Computed values

| Crystal | Functional | Remark | E(substitutional Ru) − E(most stable Ru state there) [eV] |
|---|---|---|---|
| Ru diffusion in fcc Rh (bulk) | PBEsol | the same calculation in r2SCAN missed its lab check | 0.00 |